Formula & Space group & Method & Remark & Energy of mixing from RuCuAl4 and CoCuAl4 in the P4/mmm structure [meV/atom] \\
\hline
CoRuCu2Al8 & I4/mmm & MACE-MPA-0 (machine-learned potential) & doubtful: the cell and its end members may not have kept one structure & 1.149 \\